Computed values

NaBiO2 (P4mm), at 2.5 GPa | PBE | change in volume: -9.543 %
tetragonal Cs2O12SrV4 (P4/mmm), at a pressure of 6 GPa | PBEsol | change in volume: -8.518 %
rhombohedral GeN4Si2 (R3m), at a pressure of 5 GPa | LDA | change in volume: -1.632 %
trigonal ordered PbGe0.5Sn0.5 (P3m1), at a pressure of 3 GPa | r²SCAN | change in volume: -6.666 %
ReSSe (P63mc), at 1 GPa | PBE+D3(BJ) | change in volume: -1.780 %
rhombohedral CdMg2O4Zn (R3m), at a pressure of 3 GPa | PBE | change in volume: -1.946 %
hexagonal Mg2Ni (P6_222), at a pressure of 10 GPa | PBE | change in volume: -11.20 %
tetragonal Sc2SiZn (P4/mmm), at a pressure of 4.5 GPa | PBEsol | change in volume: -4.540 %
HfTiO4 (I-4m2), at 2.5 GPa | PBEsol | change in volume: -1.294 %
rhombohedral BiCuF4 (R-3m), at a pressure of 5 GPa | r²SCAN | change in volume: -5.792 %
rhombohedral ordered In0.5Al0.5N (R3m), at a pressure of 1.5 GPa | PBEsol | change in volume: -0.905 %
trigonal Co4NiRh (P3m1), at a pressure of 4 GPa | PBEsol | change in volume: -1.602 %